DFT results

According to r²SCAN, the (11-20) surface of PtAuAg2 (space group P-6m2) (4.2 Å film) has a mean nearest-neighbor separation of 2.741 Å, a separation of the film's two opposite outermost atomic planes of 2.852 Å and a smallest interatomic separation of 2.477 Å.

At the LDA level, ordered Mg$_{0.5}$Zn$_{0.5}$O (space group C222) shows a calculated largest energy gap near the Fermi level of 1.797 eV and a calculated energy of the lowest unoccupied state relative to the highest occupied state of 1.797 eV. In the lab, Mg0.5Zn0.5O (alloy) shows a band gap of 4.5 eV (film).

At the TM level, the (110) IrRhZnSn surface (space group F$\bar{4}$3m) (6.6 Å slab) (remark: doubtful: it includes the strain energy of another functional's geometry) shows a surface energy of 1.71 J m⁻².

According to N12, Ni8Sn2Sb (space group Immm) has a calculated band gap of 0.00 eV.

At the GGA-PBEsol level, Nb$_2$CN (space group P6$_3$/mmc) shows a V/N of 11.0 Å³/atom.

At the HISS+SOC level, Cd$_2$SePo (space group I$\bar{4}$2d) shows a reciprocal of the direction-averaged inverse hole effective mass of 0.074 m0.

At the r²SCAN level, the (100) Pt$_7$ZnSi$_2$ surface (space group I4/mmm) (7.9 Å slab) shows a D(E) averaged from about 0.2 eV below to about 0.2 eV above E$_F$ of 0.566 states/eV per atom.

At the PET-OMAD-S (machine-learned potential) level, Zr$_2$RuRh (space group Amm2) (remark: doubtful: the cell and its end members may not have kept one structure) shows a mixing enthalpy with respect to Cmcm ZrRh and Cmcm ZrRu of -9.395 meV atom⁻¹.

At the GGA-PBEsol level, Y$_3$Pd$_3$Ag$_2$ (space group P6$_3$/mcm) shows a heat of formation of -0.60 eV per atom.

According to GLLB-SC, Y$_4$N$_2$STe$_2$ (space group C2/m) (remark: doubtful) has an average electron effective mass of 0.70 m0.

At the HSE level, the neutral V$_{\mathrm{Se}}$ defect (next to 1 Cu and 3 Pd) in Pd$_5$CuSe$_8$ (space group I$\bar{4}$m2) (28 atoms per supercell) shows a D(E) averaged from about 0.4 eV below to about 0.4 eV above E$_F$ of 0.356 states/eV per atom.

At the mBEEF level, CaTaNb$_2$O$_8$ (space group Cm) (remark: doubtful: it includes the strain energy of another functional's geometry) shows a heat of formation of -3.00 eV per atom.

At the r²SCAN level, MgZr$_3$N$_4$ (space group I4/mmm) shows a heat of formation of -1.80 eV per atom.

At the r²SCAN+D3(BJ) level, the (100) RbMgSb surface (space group P4/nmm) (12.1 Å slab) shows a calculated smallest direct gap of 1.289 eV.

At the SevenNet-l3i5 (machine-learned potential) level, the (110) Ti$_3$TaRu$_2$ surface (space group P4/mmm) (6.5 Å slab) shows a surface energy of 1.87 J m⁻².

At the MS1 level, Pd substituting for Ni in Ni3In (space group P63/mmc) (1 in 18) (remark: doubtful: it includes the strain energy of another functional's geometry) shows a ΔE$_{sub}$ of -0.39 eV.

At the GGA-PBEsol level, the (110) surface of CaScHf2N4 (space group Imma) (6.9 Å film) shows a D(E) averaged from about 0.2 eV below to about 0.2 eV above E$_F$ of 0.217 states/eV per atom.

According to r²SCAN, YbMgGe (space group Pnma) has a cell length a of 7.300 Å, a b-axis lattice constant of 4.364 Å, a c-axis length of 8.397 Å, a ρ$_{calc}$ of 6.704 g/cm^3, a mean nearest-neighbor separation of 2.838 Å and a smallest interatomic separation of 2.736 Å.

At the r²SCAN+SOC level, BaSrAu4 (space group Immm) shows a D(E) averaged from about 0.2 eV below to about 0.2 eV above E$_F$ of 0.317 states/eV per atom.

According to r²SCAN, the neutral Sn$_{\mathrm{Rh}}$ defect in Sr$_2$Rh$_3$Sn (space group R$\bar{3}$m) (24 atoms per supercell) has an average outward relaxation of the first-neighbor shell around the defect of 0.050 Å and a largest host-atom relaxation distance of 0.196 Å.

At the r²SCAN level, the (001) surface of Rh (space group Fm-3m) (5.7 Å film) shows a workfunction of 4.93 eV. Experimentally, Rh (Fm-3m) has a work function of 4.72 eV (thermionic).

At the MS-B86bl level, the Au$_{\mathrm{Ge}}$ defect in chalcopyrite-type zinc germanium diphosphide (on 1 of 8 sublattice sites) (remark: doubtful: it includes the strain energy of another functional's geometry) shows a ΔE$_{sub}$ of 2.01 eV.

According to PBEsol+SOC, MgCoCrS$_4$ (space group Imma) has a largest atomic spin magnetic moment of 2.822 Bohr magnetons and a maximum magnitude of the site-projected orbital moment of 0.020 Bohr magnetons.

At the HSE level, the neutral V$_{\mathrm{Se}}$ defect (site 5 of 8) in Pb$_4$Cd$_3$SnSe$_8$ (space group Pm) (32 atoms per supercell) shows an average outward relaxation of the first-neighbor shell around the defect of -0.191 Å and a largest host-atom relaxation distance of 0.967 Å.

According to r²SCAN, the Zn$_{\mathrm{Pt}}$ defect (6-fold site) in La$_3$Pt$_4$Ga$_4$ (space group C2/m) (on 1 of 12 sublattice sites) has a cell length a of 8.425 Å, a b-axis lattice constant of 14.61 Å, a c-axis length of 4.240 Å, an average distance from the dopant site to its 6 nearest neighbors of 2.678 Å and a relative change in mean atomic volume of 0.196 %.

According to PET-OMat-S (machine-learned potential), the Ag$_{\mathrm{Rh}}$ defect in YRuRh$_2$C (space group Cmmm) (on 1 of 12 sublattice sites) has a ΔE$_{sub}$ of 1.60 eV.

According to DD-RSH-CAM, K2Na2ThO4 (space group C2/m) has a calculated largest energy gap near the Fermi level of 5.295 eV and a calculated energy of the lowest unoccupied state relative to the highest occupied state of 5.295 eV.

At the MACE-MPA-0 (machine-learned potential) level, PbSbO$_2$I (space group Cmcm) shows a lowest ω$_{opt}$(Γ) (< 0 if imaginary) of 37.38 cm-1.

At the WC level, Li$_3$Ba$_3$SbBi$_2$ (space group P$\bar{6}$2m) shows an average electron effective mass of 0.24 m0.

According to r²SCAN, the (100) MgNiO$_3$ surface (space group Pnma) (10.2 Å slab) has a mean nearest-neighbor separation of 1.858 Å, a separation of the film's two opposite outermost atomic planes of 9.336 Å and a smallest interatomic separation of 1.745 Å.

At the r²SCAN level, Ir$_2$BiSbSe$_2$ (space group P2$_1$) shows a V/N of 20.7 Å³/atom.

At the BLYP level, the Au$_{\mathrm{Hf}}$ defect in rock-salt hafnium(III) nitride (space group Fm$\bar{3}$m) (on 1 of 27 sublattice sites) (remark: doubtful: it includes the strain energy of another functional's geometry) shows a ΔE$_{sub}$ of 5.70 eV.